[r2SCAN ΔSCF on r2SCAN+rVV10 geometries] bare Ru(0001) slab, C atom (bonded to 3 H and Al) of intact adsorbed AlMeCl2, adsorbed at an areal density of 0.99/nm² (remark: not checked against measurements; at best metastable, as a reacted form is lower): core-level C 1s binding-energy shift (relative to C bonded to 3 H and Al in gaseous AlMeCl2, after adding the adsorbate-free surface's work function) = -2.47 eV, initial-state part of the C 1s shift (relative to C bonded to 3 H and Al in gaseous AlMeCl2, after adding the adsorbate-free surface's work function) = -0.42 eV, final-state (screening) part of the C 1s shift (relative to C bonded to 3 H and Al in gaseous AlMeCl2, after adding the adsorbate-free surface's work function) = -2.05 eV
[PBEsol on HSE06 geometries] wurtzite AlN in P63mc, Sr on Al's site, charge 0, spin 1/2, about Cs symmetry, nucleus: Al with 4 N at 1.85 to 1.90 Å, 1.9 Å from the atom with the most spin, mean of 2 alike: site spin magnetisation (Voronoi-cell integration) = -0.002 electrons
[G0W0@ωB97X-D3(BJ)//ωB97X-D3(BJ)] gaseous As(O)H2, name: dihydridooxoarsenic (remark: not checked against measurements): ionization energy of occupied level 1, counted from the highest, degenerate levels grouped = 10.2 eV, ionization energy of occupied level 2, counted from the highest, degenerate levels grouped = 10.9 eV, ionization energy of occupied level 3, counted from the highest, degenerate levels grouped = 11.3 eV, ionization energy of occupied level 4, counted from the highest, degenerate levels grouped = 11.5 eV, ionization energy of occupied level 5, counted from the highest, degenerate levels grouped = 13.1 eV, ionization energy of occupied level 6, counted from the highest, degenerate levels grouped = 13.5 eV
[RPBE on rescaled PBEsol geometries] Ni (nickel) in Fm-3m, No. 225, surface step with line direction [011] on the (100) plane, single-layer height, without reconstruction (remark: not checked against measurements; not resolved from the numerical error): step-step interaction coefficient A (energy per unit length A/w², terrace width w) = 28 meV Å
[HSE06-D3(BJ)//r2SCAN+rVV10] β-Si3N4(0001) with 6.0 × 10¹⁴ NH2/cm² and 6.0 × 10¹⁴ NH/cm², etch step (*N)2(*NH)SiF + HF(g) + H2O(g) → (*N)2SiF2···*NH2 + H2O(g) (HF adding across the Si-N back bond (to *NH), with H2O as the proton's relay; biaxially strained by -2%), 1.44 nm² surface cell: calculated Eg of the thin slab before reaction, surface states included = 4.23 eV, energy of the highest occupied state of the initial slab, referenced to vacuum = -4.98 eV, LUMO level of the slab before the etch step (E_vac = 0) = -0.75 eV
[TASK on r2SCAN geometries] SnO2 (P42/mnm) with S on 1.04% of the O sites (5.7×10²⁰ cm⁻³), periodic array of neutral dopants, at the undoped r2SCAN lattice, site symmetry m, no spin-orbit coupling (remark: not checked against measurements): calculated bandgap of the undoped material = 2.654 eV
[optB86b-vdW] ZrSSe (S-Zr-Se from the top) on HfSe2 in the AbC AbC stacking, bottom-up stacking notation, uppercase anions, strained into a commensurate 1×1 cell (remark: not checked against measurements; sensitive to the choice of valence shells): interlayer separation measured between the facing planes of atoms = 2.997 Å
[r2SCAN-D4//ωB97X-D3(BJ)] reactant complex of the gas-phase ligand exchange Hf(N(CH3)2)4 + SiCl4 → Hf(N(CH3)2)3Cl + SiCl3N(CH3)2, singlet spin state (remark: not checked against measurements): H(298 K) − ΣH(free reactants, 298 K) = -44.5 kJ/mol
[B3LYP-D4/C-PCM with no outer waters] [Ba(C2H4NO2)(H2O)8]⁺ in aqueous solution, capped square antiprismatic, singlet, ligand bound by 1 carboxyl O; ligand, in any protonation state: glycinate: largest harmonic vibrational wave number ν̃ = 3851 1/cm
[r2SCAN] interstitial Cl in amorphous In-Ga-Zn oxide (In:Ga:Zn = 1:4:1), mean over sites (remark: a learned potential made the glass; not checked against measurements; a lower hop is often missed; one hop doesn't show how mobile it is): lowest Em for one Cl hop, q = -1 = 1.42 eV
[PBEsol] rutile TiO2 supercell (8 formula units) containing 1 oxygen vacancy and 2 Sc substituting for Ti, lowest arrangement found, (110) film clamped to the lattice of RuO2, space group Imm2, the ideal rutile cell's axes a ≤ b (remark: not checked against measurements; for one orientation of the dopants; the film keeps a shear from its dopants' order; undoped rutile TiO2 comes out much too soft; includes local shifts around the defects): formal-charge ionic polarization = 12.9 μC/cm²
[r2SCAN] Hf at the Σ3 (110) twist grain boundary in bcc Mo, most stable site, one solute atom per 0.84 nm²: minimum Hf-Mo distance from the solute = 2.79 Å, Bader charge of the Hf solute = 1.19 e, Voronoi polyhedral volume of the Hf solute atom = 16.9 Å^3
[r2SCAN] amorphous oxide of In and Zn in the atomic ratio 1:3, O atom (bonded to 1 In and 3 Zn; 3.25 Å from the defect) at an O vacancy (charge +2; the missing O was bonded to 1 In and 3 Zn; nearest metals Zn at 2.3 Å, Zn at 2.3 Å, Zn at 2.5 Å, In at 2.5 Å and Zn at 3.1 Å) (remark: such values missed their lab check; a learned potential made the glass; includes a lasting rearrangement of the glass): ¹⁷O C_Q = 2.23 MHz, ηQ = 0.84
[r2SCAN ΔSCF on r2SCAN+rVV10 geometries] OH-terminated anatase TiO2(001) (4.7 terminal OH nm⁻²), O atom (in CHO2; bonded to C, and to Ti of the surface; one of 2 alike) of the adsorbed product of the step OH* + HCOOH → O2CH* + H2O, adsorbed at an areal density of 0.78/nm² (remark: the real surface's full reconstruction is left out; the product may have lower forms): EB(O 1s) (adsorbate-free surface E_vac = 0, calibrated to one experimental line) = 538.10 eV, O 1s binding energy shift relative to the substrate peak = 2.44 eV, O 1s initial-state shift vs. the substrate line = 0.87 eV, final-state term of ΔEB(O 1s) relative to the substrate peak = 1.57 eV
[LC-ωPBE-D3(BJ)/SMD//B3LYP-D4] Ge–Ge bond oxidation in GeH2(GeH3)-GeH3 (a germanium cluster model) by H2O2 in aqueous solution, one-step oxidation pathway at c_etchant = 1 M, model with 4 additional explicit H₂O (remark: this method missed its lab check; ωB97M-V's barriers for Ge and SiGe are far above those from measured etch rates): Gibbs energy of activation at 25 °C taken as the largest increase from the reactants or any preceding minimum = 189.1 kJ/mol, per-bond log10 TST rate (rate in s⁻¹) for 1 M etchant at T = 25 °C = -20.3
[HSE06 on r2SCAN+rVV10 geometries] polar orthorhombic (Pca21) ZrO2 with N on 3.12% of the anion sites and F on 3.12% of the anion sites, stress-free, Zr32O60N2F2 cell, lowest unconstrained path found for polarization reversal in 32 formula units: calculated band gap (at the transition state) = 5.21 eV
[scalar-relativistic CCSD(T)] two-atom system of uncharged Fe and Ga in free space, lowest state found, impact parameter b = 0, vs. Ecm (remark: not checked against measurements): minimum internuclear distance at a collision energy of 1 eV = 1.873 Å, minimum internuclear distance at a collision energy of 10 eV = 1.492 Å, minimum internuclear distance at a collision energy of 30 eV = 1.251 Å, minimum internuclear distance at a collision energy of 100 eV = 0.988 Å, minimum internuclear distance at a collision energy of 300 eV = 0.761 Å
[DD-PBE0 on HSE06 geometries] wurtzite gallium nitride in P6_3mc, No. 186, pair made of Mn replacing Ga and Sn replacing Ga, charge 0, spin 5/2, about C1 symmetry, nucleus: Ga with 4 N at 1.90 to 1.96 Å, 3.17 Å from the atom with the most spin, mean of 2 alike: e²qQ/h for ⁶⁹Ga = -11.1 MHz, site spin magnetisation (Voronoi-cell integration) = 0.009 electrons
[HSE06] 4H-silicon carbide in P6_3mc, No. 186, pair made of Mg replacing Si and F at an interstitial site, 4H polytype, charge +1, spin 1, on the quasi-cubic site of Si, about Cs symmetry, nucleus: F with 1 C at 1.45 Å and 1 Mg at 1.78 Å, part of the defect, 2.53 Å from the atom with the most spin: site spin magnetisation (Voronoi-cell integration) = 0.038 electrons, s-projected spin magnetization within the atom's PAW sphere = 0.001 electrons, PAW-sphere p spin population of the atom = 0.027 electrons
[HISS] monoclinic zirconia in P2_1/c, No. 14, C at an interstitial site, net magnetization 1 μB (q = -3), 0 μB (q = -4), metastable geometry for q = -4 (remark: one charge is never the lowest (negative U); the same atoms are lower as another defect; such barriers missed their lab check, and real ones can be far lower): classical electron capture barrier at charge -3 from the configuration coordinate diagram = 0.01 eV, electron capture barrier from Marcus theory (initial charge state -3) = 0.02 eV
[r2SCAN] amorphous Ga-Zn oxide (Ga:Zn = 1:2), Ga atom (bonded to 4 O at 1.81 to 1.88 Å) (the lower in coupling of 2 such), defect-free, quenched sample 6 (remark: such values missed their lab check; a learned potential made the glass; the sign means little, as η is near 1): gallium-71 quadrupolar coupling C_Q = 12.6 MHz, ηQ = 0.93
[ωB97M-V/SMD//B3LYP-D4] B–N bond rupture of B(NH2)(OH)–NHB(NH2)2, a boron nitride cluster model, by water-solvated HF, associative pathway, 3 additional explicit waters, etchant concentration 1 mol/L (remark: this method missed its lab check): relative electronic energy of intermediate 3 (adduct, separated reactants as zero) = -64.0 kJ/mol, TS4 electronic energy relative to infinitely separated reactants (B-N bond scission) = -40.8 kJ/mol, electronic energy of the post-reactive complex measured from the reactants at infinite separation = -129.8 kJ/mol
[DD-RSH-CAM] ferroelectric LiTaO3 in R3c, Ru on Li's site (remark: less sure for a partly filled d or f shell; a charge may not be stable): (0/1−) level's depth below the conduction band minimum = 0.76 eV
[HSE06] ordered Ga0.25Al0.75P in P-43m, No. 215, Ir replacing Al, alloy with an ordered atomic arrangement: emission linewidth at 300 K for electron capture by the +1 charge state = 0.25 eV